DFT results

We ran LDA+SOC on a sheet of W2S3Te in Pmc21 (1 layer) (remark: doubtful) and found that its electron affinity is 3.68 eV.